DFT results

[r2SCAN+U] barium chromate(V) (Ba3Cr2O8) (Cc): stiffness coefficient c44 = 36.8 GPa, stiffness coefficient c55 = 35.7 GPa, stiffness coefficient c66 = 31.0 GPa, stiffness coefficient c15 = -7.4 GPa, stiffness coefficient c25 = 6.5 GPa, stiffness coefficient c35 = 0.1 GPa
[r2SCAN meta-GGA] Zr6IrAs2 (P-62m): stiffness coefficient c11 = 218 GPa, stiffness coefficient c12 = 91.3 GPa, stiffness coefficient c13 = 98.3 GPa, stiffness coefficient c33 = 200 GPa, stiffness coefficient c44 = 84.8 GPa